Calculated properties

formula  space group  case  functional  remark  result
SrGaGe  P63/mmc  r2SCAN structure  HSE06 + Boltzmann transport with a constant mean free path  not checked against measurements  transverse orbital magnetoresistance Δρ/ρ (averaged over three axes, with field times mean free path at 100 T nm) 0.68 %; transverse orbital magnetoresistance Δρ/ρ (averaged over three axes, with field times mean free path at 1000 T nm) 31 %; longitudinal orbital magnetoresistance Δρ/ρ (averaged over three axes, with field times mean free path at 100 T nm) 0.26 %; longitudinal orbital magnetoresistance Δρ/ρ (averaged over three axes, with field times mean free path at 1000 T nm) 11 %
second intermediate in the aqueous cleavage of the Si-Si bond of SiHF-Si on an edge of a ten-atom cage cut from silicon and capped with H, as on a (100) face (a cluster model of silicon) by water  -  3 further explicit waters, in pure water, associative path; at this point: with the bond broken and a new group on the center  ωB97M-V/SMD//B3LYP-D4  -  intrinsic atomic orbital charge on the central Si 1.30 e; intrinsic atomic orbital charge on the leaving Si -0.38 e; Si-O Wiberg bond order (new bond) 0.77
perovskite CaTiO3:Ta,N (1 Ta_Ti + 1 N_O per 8 f.u.)  -  lowest arrangement found, stress-free, space group P1, pseudocubic axes a ≤ b ≤ c  PBEsol  not checked against measurements; functionals disagree on how polar it is; the cell is polar, so this may be a frozen ferroelectric's response; includes local shifts around the defects  ionic polarization from formal charges 8.0 μC/cm²
an O vacancy in a stack of amorphous HfO2 between Ti3AlC(001) electrodes  -  3.8 Å from the electrode's outer plane at interface 1, in the amorphous HfO2, at a site bonded to 4 Hf, 7.2×10¹³ per cm²  HSE06  one site in one model; includes a false magnetism of the electrode; not checked against measurements  formation energy at the electrode's Fermi level (against O2 molecules) 6.23 eV; scavenging energy to move this site's O into the electrode (negative if favourable) (between the electrode's inner atoms) 2.00 eV; scavenging energy to move this site's O into the electrode (negative if favourable) (in a vacancy of C that the electrode already has) 0.65 eV; energy to move this site's O to the nearer interface (negative if favourable) 1.51 eV